DFT results

r2SCAN run on cubic NSc₃Zn (Pm3̄m) finished: mean Bader basin volume (Sc) = 12.1 Å³, mean Bader basin volume (Zn) = 33.9 Å³, mean Bader basin volume (N) = 14.3 Å³